Simulation summary

Task: estimate the r²SCAN + spin-orbit coupling result for YCoAg (Cmcm).
Answer: orbital moment μL of Co with magnetisation parallel to [1 0 0] 0.058 μ_B